Simulation summary

| Compound | Symmetry | Case | Method | Remark | Result |
|---|---|---|---|---|---|
| InGa3PSb3 (010) | P1 | 10.7 Å film | r2SCAN | - | electron affinity 4.05 eV |
| Be2Hg2STe3 | Pmm2 | V substituting for Be (next to 4 Te), 1 in 8 | PBEsol | - | net spin moment of the cell 2.926 μB; largest spin moment on one atom 2.381 μB |
| anti-CdI2-type Ta2C | - | cadmium substitutional on tantalum (Cd_Ta), 1 in 18 | r2SCAN | - | lattice constant a 3.117 Å; lattice constant c 4.959 Å; mean distance from the doped site to its 3 nearest neighbours 2.436 Å; change in volume per atom 0.816 % |
| Y4HfCN4 | I4/m | - | GAM | - | energy of formation -0.84 eV/atom |
| ordered SrMg0.5Zn0.5 (11-20) | R3m | 4.7 Å film | r²SCAN+SOC | - | work function 2.71 eV |
| YRh2B2C | I4/mmm | (100) surface, 5.6 Å film | r2SCAN | - | surface energy 2.10 J/m2 |
| MgAgInSe3 (010) | Cm | 4.2 Å film | HSE06 | - | surface energy 0.28 J/m2 |
| Au3SnBiSb | Cmcm | - | optB88-vdW | doubtful: the cell and its end members may not have kept one structure | energy of mixing from Au3SnSb2 and Au3SnBi2 in the I4/mmm structure 4.133 meV/atom |
| AuInSb (11-20) | P3m1 | 10.1 Å film | SOGGA | - | work function 4.42 eV |
| Rb3OI | P6_3/mmc | sulfur substitutional on iodine (S_I), 1 in 6 | r2SCAN | - | calculated widest gap near the Fermi level 1.401 eV; calculated gap between filled and empty levels 0.000 eV |
| Ta2NbWS8 | P-6m2 | Fe substituting for W, 1 in 4 | r²SCAN+rVV10 | - | lattice constant a 3.297 Å; lattice constant c 24.64 Å; mean distance from the doped site to its 6 nearest neighbours 2.413 Å; change in volume per atom 0.327 % |
| NbW3Si8 | P4/mmm | zinc substitutional on silicon (Zn_Si) (site 4 of 4), 1 in 32 | PBEsol | - | substitution energy 1.33 eV |